First-principles data

monoclinic SiGeO4 (space group Cc), (001)-plane biaxial strain: +0.8% by r2SCAN => softest optical mode frequency at q = 0 (negative if unstable) 30.78 cm-1, orientationally averaged electronic relative permittivity ε_r,∞ 2.331, isotropically averaged refractive index n(λ → ∞) 1.527
YAlF6 (space group Fm-3m), -3% biaxial strain in the (001) plane by BLYP => softest optical mode frequency at q = 0 (negative if unstable) -101.1 cm-1, orientationally averaged electronic relative permittivity ε_r,∞ 1.945, isotropically averaged refractive index n(λ → ∞) 1.395, extraordinary minus ordinary refractive index 0.005